DFT results

ordered OsSi$_{0.75}$Ge$_{0.25}$ in R3, no. 146
functional: TM
electron effective mass: 1.45 electron masses